Experimentally, ZnV2O4 (spinel, Fd-3m) has a Curie-Weiss temperature of -600 K. Within r²SCAN, ZnV$_{2}$O$_{4}$ in #8 is found to have a Weiss temperature θ$_{W}$ of -71 K. Mg$_{2}$NiAu$_{4}$ in #139 was studied in r²SCAN, where its principal EFG component V$_{zz}$ at the Ni site equals 0.01 ×10²¹ V/m² and its principal EFG component V$_{zz}$ at the Au site equals 23.6 ×10²¹ V/m². Nb incorporated on the Zr sublattice in o-Zr$_{3}$N$_{4}$ (4c position, (x, y, z) = (0.07, 0.25, 0.12), μ$_{i}$ fixed by equilibrium with the crystal's decomposition products) was studied in r²SCAN with HSE06 band edges (remark: further charges may be stable), where its defect formation energy with E$_{F}$ halfway between the VBM and CBM equals -0.32 eV. a Fm$\bar{3}$m ThGe(100)/Pn$\bar{3}$m Ag$_{2}$O(100) junction was studied in r²SCAN+rVV10 (remark: this method failed a lab check: work of separation), where its work of separation equals 2.96 J/m2. Within HSE06, AgCuF$_{3}$ in #74 is found to have a largest unsigned sphere-projected magnetic moment among copper sites of 0.86 Bohr magnetons. Within r²SCAN+U, Na$_{2}$MnOsO$_{6}$ in #87 is found to have an absolute value of eQV_zz/h at the manganese nucleus of 13.5 MHz, a highest nuclear quadrupole resonance frequency of manganese of 4.06 MHz, a principal EFG component V$_{zz}$ at the Os site of -6.45 ×10²¹ V/m², an Os-site field-gradient asymmetry parameter of 0.00, an absolute value of eQV_zz/h at the osmium nucleus of 134 MHz and a highest nuclear quadrupole resonance frequency of osmium of 67.0 MHz. Within r²SCAN, AgZnAsS$_{3}$ in #9 is found to have an rms vibrational amplitude of As in the a direction at 298 K of 0.110 Å, an rms vibrational amplitude of As in the b direction at 298 K of 0.099 Å, a root mean square atomic displacement (As, ∥ c, 298 K) of 0.098 Å, an rms vibrational amplitude of S in the a direction at 298 K of 0.103 Å, an rms vibrational amplitude of S in the b direction at 298 K of 0.104 Å and a root mean square atomic displacement (S, ∥ c, 298 K) of 0.112 Å. Within r²SCAN, Ag$_{4}$AuF$_{5}$ in #71 is found to have a principal EFG component V$_{zz}$ at the Au site of 11.7 ×10²¹ V/m², an Au-site field-gradient asymmetry parameter of 0.15, an absolute value of eQV_zz/h at the gold nucleus of 155 MHz and a highest nuclear quadrupole resonance frequency of gold of 77.6 MHz. SrAg4Au2 in Cmmm was studied in r²SCAN, where its principal EFG component V$_{zz}$ at the Au site equals -32.1 ×10²¹ V/m² and its Au-site field-gradient asymmetry parameter equals 0.00. Within HSE06, K$_{3}$Cu$_{2}$VCl$_{9}$ in #164 is found to have a largest unsigned sphere-projected magnetic moment among vanadium sites of 1.86 Bohr magnetons, a largest unsigned sphere-projected magnetic moment among copper sites of 0.35 Bohr magnetons and a largest unsigned sphere-projected magnetic moment among chlorine sites of 0.13 Bohr magnetons. KVCl$_{2}$F$_{2}$ in #65 was studied in r²SCAN + SOC, where its orbital magnetic moment of vanadium with spins along [1 −0.15 0.12] equals -0.036 Bohr magnetons and its orbital magnetic moment of vanadium with spins along [0.14 1 0.05] equals -0.033 Bohr magnetons. The 193Ir Mössbauer parameters of SrIrAlSi2 in I-4m2 was studied in r²SCAN, where its electric quadrupole splitting at the iridium nucleus equals -0.77 mm/s, its principal EFG component V$_{zz}$ at the Ir site equals -4.98 ×10²¹ V/m² and its Ir-site field-gradient asymmetry parameter equals 0.00.